Compound; Space group; Theory; Remark; Result
rhombohedral GaTi2C; R3m, no. 160; PBEsol; without LO-TO splitting; ω_max(Γ) 669 cm-1
triclinic AuNb2; P-1, no. 2; HISS; -; volume per atom 17.7 A^3/atom